DFT results

* Au2 Ba1 O2 in I41/amd, tetragonal, neutral O self-interstitial, 30-atom cell: hybrid DFT (HSE06) calculated widest gap near the Fermi level 1.332 eV, calculated gap between filled and empty levels 1.332 eV
* Ba1 Ga3 Hg2 in P6/mmm, hexagonal: DFT (PBEsol) volume 23.4 Å³/atom